First-principles data

r2SCAN+D4 predicts that InLaO (P4/nmm) (remark: doubtful) has a density of states within about 0.2 eV of the Fermi energy of 0.434 states/eV per atom.